Computed values

We ran r²SCAN on Pb8Se3S3 (C2/m) (remark: doubtful: the cell and its end members may not have kept one structure) and found that its mixing enthalpy with respect to R-3m Pb4S3 and R-3m Pb4Se3 is 3.004 meV atom⁻¹.